DFT results

compound; case; method; Wiberg bond index (WBI) for the B-O bond to the departing group; IAO atomic charge at the B centre [e]; IAO partial charge of the leaving oxygen atom [e]
second intermediate in the aqueous cleavage of the B-O bond of B(OH)2-OSi(OH)3 (a cluster model of borosilicate glass) by acid hydrolysis with H3O⁺; "1 further explicit water, etchant at 1 mol/L, associative path; at this point: adduct"; ωB97M-V/SMD//B3LYP-D4; 0.59; 0.94; -0.78